Calculated properties

formula; space group; theory; average volume per atom [Å³ per atom]
Mg2Cd; Fm-3m; PET-OMAD-S (machine-learned potential); 24.9